Computed values

Q: What does optPBE-vdW give for YSc3Te8 (C2) (remark: doubtful: it includes the strain energy of another functional's geometry)?
A: The energy of mixing ΔE_mix (reference states: ScTe2 and YTe2, both in space group Immm) is 7.817 meV per atom.